{"formula": "ScWV4", "sg": "F-43m", "xc": "PBEsol", "remark": "doubtful: the average over energy may be far from the value at the Fermi level itself, and can even change the other way", "electronic density of states near the Fermi level (within about 0.2 eV) [states/eV per atom]": 1.838}
{"formula": "SrPdRhGe2", "sg": "I-4m2", "case": "constrained to the CaPdRhGe2 lattice", "xc": "PBEsol", "electronic density of states near the Fermi level (within about 0.2 eV) [states/eV per atom]": 0.626, "orientationally averaged unscreened plasma frequency [eV]": 4.136, "ab-plane unscreened plasma frequency [eV]": 3.987, "c-axis unscreened plasma energy [eV]": 4.420, "(ρλ)_avg over directions [10⁻¹⁶ Ω m²]": 13.33, "ρ0λ within the basal plane [10⁻¹⁶ Ω m²]": 12.47}
{"formula": "Rh2ZnIn", "sg": "P4/mmm", "xc": "HSE06", "electronic density of states near the Fermi level (within about 0.2 eV) [states/eV per atom]": 0.265, "⟨vF⟩ [10⁵ m/s]": 7.584}
{"formula": "CuC2N2Te2", "sg": "P-1", "xc": "r²SCAN+D3(BJ)", "electronic density of states near the Fermi level (within about 0.2 eV) [states/eV per atom]": 0.113}
{"formula": "Cu3Te2", "sg": "P-3m1", "case": "constrained to the Ag3Te2 lattice", "xc": "r²SCAN+D4", "electronic density of states near the Fermi level (within about 0.2 eV) [states/eV per atom]": 0.490}
{"formula": "Ti3S2Se3Te", "sg": "P3m1", "xc": "MS-PBEl", "electronic density of states near the Fermi level (within about 0.2 eV) [states/eV per atom]": 0.287}
{"formula": "NbPt3", "sg": "Pm-3m", "case": "constrained to the NbIr3 lattice", "xc": "r²SCAN", "electronic density of states near the Fermi level (within about 0.2 eV) [states/eV per atom]": 1.210, "⟨vF⟩ [10⁵ m/s]": 2.779}
{"formula": "B19 WIr", "xc": "r²SCAN+D3(BJ)", "electronic density of states near the Fermi level (within about 0.2 eV) [states/eV per atom]": 0.586, "⟨vF⟩ [10⁵ m/s]": 5.748}
{"formula": "Ti3NbCu2", "sg": "P4/mmm", "xc": "PBEsol+SOC", "electronic density of states near the Fermi level (within about 0.2 eV) [states/eV per atom]": 1.485}
{"formula": "Rh2AuAl", "sg": "P4/mmm", "xc": "HISS", "electronic density of states near the Fermi level (within about 0.2 eV) [states/eV per atom]": 0.649, "⟨vF⟩ [10⁵ m/s]": 4.136}
{"formula": "LaRh2Si2N", "sg": "I4/mmm", "xc": "vdW-DF3-opt1", "electronic density of states near the Fermi level (within about 0.2 eV) [states/eV per atom]": 0.365}
{"formula": "InGa2AlN2As2", "sg": "Pm", "case": "at 6 GPa", "xc": "r²SCAN+SOC", "electronic density of states near the Fermi level (within about 0.2 eV) [states/eV per atom]": 0.115}
{"formula": "MoMn3Ge2C2", "sg": "P3m1", "xc": "PBEsol", "electronic density of states near the Fermi level (within about 0.2 eV) [states/eV per atom]": 0.602, "near-EF spin polarization [%]": -33.56, "Voigt–Reuss–Hill shear modulus [GPa]": 90.91, "Hill-averaged Young's modulus [GPa]": 237.6, "second-order elastic constant C11 [GPa]": 304.1, "second-order elastic constant C12 [GPa]": 133.0}
{"formula": "Pd5SiP", "sg": "P4/mmm", "xc": "LDA", "electronic density of states near the Fermi level (within about 0.2 eV) [states/eV per atom]": 0.431}
{"formula": "TaNi2Cu", "sg": "I4/mmm", "xc": "PBEsol", "electronic density of states near the Fermi level (within about 0.2 eV) [states/eV per atom]": 0.828, "⟨vF⟩ [10⁵ m/s]": 1.751, "Voigt–Reuss–Hill shear modulus [GPa]": 77.74, "Hill-averaged Young's modulus [GPa]": 209.4, "second-order elastic constant C11 [GPa]": 280.0, "second-order elastic constant C12 [GPa]": 205.5}
{"formula": "Au6In", "sg": "P4/mmm", "case": "constrained to the Au6Ag lattice", "xc": "HSE06", "electronic density of states near the Fermi level (within about 0.2 eV) [states/eV per atom]": 0.274}
{"formula": "PdNiSb", "sg": "F-43m", "xc": "LDA", "electronic density of states near the Fermi level (within about 0.2 eV) [states/eV per atom]": 0.613, "⟨vF⟩ [10⁵ m/s]": 6.967}
{"formula": "Y2AsSe", "sg": "Pmmn", "case": "constrained to the La2AsSe lattice", "xc": "r²SCAN", "electronic density of states near the Fermi level (within about 0.2 eV) [states/eV per atom]": 0.365}
{"formula": "Cu2Ag", "sg": "P-3m1", "xc": "HSE06", "remark": "doubtful", "electronic density of states near the Fermi level (within about 0.2 eV) [states/eV per atom]": 0.268}
{"formula": "WTi4", "sg": "C2/m", "xc": "LDA", "electronic density of states near the Fermi level (within about 0.2 eV) [states/eV per atom]": 1.441}
{"formula": "CaSnZnSb2", "sg": "Cmc21", "xc": "HSE06", "electronic density of states near the Fermi level (within about 0.2 eV) [states/eV per atom]": 0.080}
{"formula": "ErZrTi2P2", "sg": "I4mm", "xc": "HSE12s", "electronic density of states near the Fermi level (within about 0.2 eV) [states/eV per atom]": 1.006, "near-EF spin polarization [%]": -69.88, "maximum atom-resolved spin moment [Bohr magnetons]": 2.715}
{"formula": "V2Ni", "sg": "Fmmm", "case": "(010) plane strained biaxially by +2%", "xc": "LDA", "electronic density of states near the Fermi level (within about 0.2 eV) [states/eV per atom]": 1.037, "⟨vF⟩ [10⁵ m/s]": 3.260, "total energy per atom referenced to zero strain [meV atom⁻¹]": 9.212, "average in-plane stress (tensile positive) [GPa]": 5.816}
{"formula": "Sb2Se", "sg": "P4/nmm", "xc": "HSE12+SOC", "electronic density of states near the Fermi level (within about 0.2 eV) [states/eV per atom]": 0.305}
{"formula": "Cd3GeN", "sg": "Pm-3m", "xc": "N12", "electronic density of states near the Fermi level (within about 0.2 eV) [states/eV per atom]": 0.479}
{"formula": "Ti3O4", "sg": "I4/mmm", "xc": "WC", "electronic density of states near the Fermi level (within about 0.2 eV) [states/eV per atom]": 0.320}
{"formula": "YCu2Al", "sg": "R-3m", "xc": "PBEsol", "electronic density of states near the Fermi level (within about 0.2 eV) [states/eV per atom]": 0.403, "⟨vF⟩ [10⁵ m/s]": 6.036, "Voigt–Reuss–Hill shear modulus [GPa]": 39.63, "Hill-averaged Young's modulus [GPa]": 102.0, "second-order elastic constant C11 [GPa]": 189.9, "second-order elastic constant C12 [GPa]": 65.42}
{"formula": "SnAs", "sg": "P63/mmc", "xc": "AM05", "electronic density of states near the Fermi level (within about 0.2 eV) [states/eV per atom]": 0.273}
{"formula": "CaTiB4", "sg": "P6/mmm", "xc": "PBEsol", "electronic density of states near the Fermi level (within about 0.2 eV) [states/eV per atom]": 0.322, "Voigt–Reuss–Hill shear modulus [GPa]": 177.0, "Hill-averaged Young's modulus [GPa]": 400.2, "second-order elastic constant C11 [GPa]": 482.1, "second-order elastic constant C12 [GPa]": 52.42, "second-order elastic constant C13 [GPa]": 52.94}
{"formula": "TiPt2Se4Te2", "sg": "P-3m1", "xc": "optB88-vdW", "electronic density of states near the Fermi level (within about 0.2 eV) [states/eV per atom]": 0.436, "near-EF spin polarization [%]": 26.55, "maximum atom-resolved spin moment [Bohr magnetons]": 0.168}
{"formula": "TaW2Mo", "sg": "C2/m", "xc": "WC", "electronic density of states near the Fermi level (within about 0.2 eV) [states/eV per atom]": 0.373, "⟨vF⟩ [10⁵ m/s]": 7.579}
{"formula": "Mg2RuGa", "sg": "Imm2", "xc": "r²SCAN", "electronic density of states near the Fermi level (within about 0.2 eV) [states/eV per atom]": 0.221, "⟨vF⟩ [10⁵ m/s]": 5.851, "orientationally averaged unscreened plasma frequency [eV]": 3.577, "(ρλ)_avg over directions [10⁻¹⁶ Ω m²]": 23.46}